Simulation summary

Within r2SCAN meta-GGA, the Σ29 (423)[11-2] symmetric tilt grain boundary in CsCl-type NiAl is found to have a shortest Al-Al contact of 2.61 angstrom, a min. Al-Ni interatomic distance, d_min of 2.26 angstrom and a shortest Ni-Ni contact of 2.39 angstrom.
the gas-phase reaction Ba(hfac)2 → Ba(hfac) + hfac (hfac: hexafluoroacetylacetonato) was studied in ωB97M-V//PBE0-D3(BJ) (remark: not checked against measurements), where its bond strength as the dissociation enthalpy at T = 298 K equals 479.9 kJ/mol, its free energy change ΔG for the reaction at 298 K, 1 bar equals 422 kJ/mol, its free energy change ΔG for the reaction at 500 K, 1 bar equals 378 kJ/mol and its free energy change ΔG for the reaction at 700 K, 1 bar equals 333 kJ/mol.
the gas-phase DEA channel Sc(SH)2 + e⁻ → Sc(SH) + SH⁻ was studied in r2SCAN-D4//ωB97X-D3(BJ) (remark: not checked against measurements; a ground state's spin is unsure), where its thermochemical threshold Eth(0 K) equals 1.64 eV.
Within r2SCAN-D4//ωB97X-D3(BJ), the gas-phase dissociative electron attachment e⁻ + Mo(iPr)F5 → MoF5 + iPr⁻ (remark: not checked against measurements) is found to have a thermochemical threshold Eth(0 K) of 1.63 eV.
the reaction Ti(N(CH3)2)* + H* → Ti* + HN(CH3)2* on Si-terminated C49-TiSi2(021) (axes a < c < b) was studied in r2SCAN+rVV10//rev-vdW-DF2 (remark: the same calculation in rev-vdW-DF2 missed its lab check), where its ΔE‡ from the separately adsorbed reactants equals 2.14 eV.
Within r2SCAN+rVV10, TiCl4 on clean amorphous Al2O3 (coverage 0.90 per nm², intact) (remark: one small patch, and a learned potential made the glass; at best metastable, as a reacted form is lower in r2SCAN+rVV10) is found to have a Q_Bader(adsorbate), net of -0.35 e and an adsorbate-induced shift of the vacuum level of 0.35 eV.
The removal of one surface atom as SiBr4(g) on initially clean Si(100)-p(2×2) with buckled dimers after adsorption of 6.8 Br atoms per nm² (1.18 nm² cell) was studied in HSE06//r2SCAN+rVV10 (remark: not checked against measurements; an upper bound), where its ΔE_removal at the most favorable site found, with any ligands drawn from the surface equals 5.53 eV.
A vacancy of O next to a vacancy of O in monoclinic HfO2 (space group P21/c) (charge -3, spin 1/2, on the O site with 4 Hf at a mean 2.20 Å and the O site with 4 Hf at a mean 2.20 Å, about Ci symmetry, nucleus: O with 3 Hf at 1.99 to 2.38 Å, 4.67 Å from the atom with the most spin, mean of 2 alike) was studied in r2SCAN on HSE06 geometries, where its electric quadrupole interaction constant eQV_zz/h of O-17 equals -0.44 MHz and its Voronoi spin population of the atom equals 0.004 electrons.
Within HSE06 hybrid DFT, an interstitial H2O (molecular or as 2 OH) in a-In-Ga-Zn-O with In:Ga:Zn = 1:1:4 (at a site beside a void where it rests at charge 0 as two hydroxyls, with O bonded to Zn at 2.06 Å, Zn at 2.07 Å, Zn at 2.14 Å, and O bonded to Ga at 2.02 Å, Zn at 2.03 Å, Zn at 2.24 Å, Fermi level at the conduction band minimum, against water vapour) (remark: a learned potential made the glass; not checked against measurements, and a related check on crystals missed; without dispersion; one site in one model) is found to have a defect formation energy, q = 0 of -0.93 eV.
Mn migration by the interstitial mechanism in CuAu-I ordered InGaAs2 (space group P-4m2) (an ordered alloy, path: the lowest for long-range travel within one plane, charge +2) was studied in DFT (PBEsol) (remark: not checked against measurements), where its lowest principal value of the migration dipole tensor, P_saddle − ⟨P_ground⟩ with the ground state averaged over its orientations (positive when it dilates the lattice) equals 0.5 eV, its ΔP2 (ΔP1 ≤ ΔP2 ≤ ΔP3), principal values of the saddle-point elastic dipole minus the orientation-averaged ground-state dipole, positive = expansive equals 1.0 eV and its ΔP_max, largest principal elastic dipole of the transition state after subtracting the orientation-averaged ground-state dipole (positive for dilatation of the crystal) equals 2.5 eV.
A nearest-neighbor V_Ge–V_Ge pair in Ge (at the measured lattice, charge -2, spin 1, about C2h symmetry, nucleus: Ge with 4 Ge at 2.45 to 2.46 Å, 6.19 Å from the atom with the most spin, mean of 4 alike) was studied in DD-PBE0 on HSE06 geometries (remark: the ground state is unsure; probably depends on the cell's size), where its Voronoi spin population of the atom equals 0.013 electrons.
the overall reaction IrF6(g) + 3 HCOOH(g) → Ir(s) + 3 CO2(g) + 6 HF(g) was studied in CCSD(T) with measured sublimation enthalpies, where its enthalpy of reaction at 298 K equals -8.30 eV.
Within r2SCAN meta-GGA, a free-standing 0.27 nm thick (11-20) film of Ru (space group P63/mmc) (2 atomic layers) (remark: this method missed its lab check on elements' work functions; magnetic here, unlike the bulk, perhaps spuriously) is found to have a work function of 4.46 eV.
An O atom (neighbours In at 2.09 Å (which has 6 O), In at 2.09 Å (5 O), In at 2.23 Å (5 O); 3.59 Å from the defect) at an O vacancy (charge +2; the missing O was bonded to 3 In; nearest metals In at 2.5 Å, In at 2.9 Å, In at 3.2 Å, In at 3.6 Å and In at 3.8 Å) in amorphous In2O3 was studied in LAK on r2SCAN geometries (remark: such values missed their lab check; a learned potential made the glass; includes a lasting rearrangement of the glass), where its ¹⁷O quadrupole coupling constant (C_Q) equals 4.36 MHz and its ηQ equals 0.33.
Within optB86b-vdW, a 5-layer stack of InSe in AbbA CaaC AbbA CaaC AbbA stacking (sites lettered from the bottom, anions in capitals) (remark: not checked against measurements) is found to have an out-of-plane distance between the interfacial atomic planes of layers 1 and 2 from the bottom of 3.011 angstrom, an out-of-plane distance between the interfacial atomic planes of layers 2 and 3 from the bottom of 3.008 angstrom, an out-of-plane distance between the interfacial atomic planes of layers 3 and 4 from the bottom of 3.008 angstrom and an out-of-plane distance between the interfacial atomic planes of layers 4 and 5 from the bottom of 3.011 angstrom.
An In atom (bonded to 6 O; 3.72 Å from the defect) at interstitial H (charge -1; as H on metal; nearest metals Ga at 1.8 Å, In at 1.9 Å, Ga at 2.8 Å, In at 3.1 Å and In at 3.3 Å) in amorphous phase of In-Ga-Zn-O with 2:2:1 cation stoichiometry was studied in r2SCAN meta-GGA (remark: such values missed their lab check, which had only other elements; a learned potential made the glass; usually not the lowest form at this charge), where its ¹¹⁵In quadrupolar coupling constant C_Q equals -184 MHz and its ηQ equals 0.78.